{"compound": "SiO2(101) (α-cristobalite, single SiOH: 4.9 nm⁻²)", "system": "surface O atom (bonded to Si, and to Sb of the adsorbate; 0.4 Å below the adsorbate-free surface's top heavy atom) beside the adsorbed product of the step O-Sb(NMe2)2* + H2S → O-Sb(NMe2)(SH)* + HNMe2 (earlier: Sb(NMe2)3 binds at O-H and loses NMe2 as HNMe2), coverage 0.61 per nm²", "method": "r²SCAN ΔSCF on r²SCAN+rVV10 geometries", "remark": "its lab check passed, but had no case like this; the product may have lower forms; less sure, as electrons probably drifted into a level that the hole pulls down", "BE(O 1s) relative to E_vac of the surface prior to adsorption (single-line experimental calibration) [eV]": 536.83, "O 1s CLS relative to the substrate component [eV]": -1.14, "final-state component of the O 1s CLS (referenced to the substrate line) [eV]": -0.80}
{"compound": "NH3(ads) → NH2(ads) + H(ads) on Mo(110) at a CO precoverage of 12.5 nm⁻²", "system": "1.12 nm² cell", "method": "harmonic transition-state theory on r²SCAN+rVV10//rev-vdW-DF2", "remark": "the same calculation in rev-vdW-DF2 missed its lab check on clean surfaces' barriers", "log₁₀(k_−1/s⁻¹), reverse step, per site with θ = 1 for each reacting adsorbate, T = 300 °C": 0.3}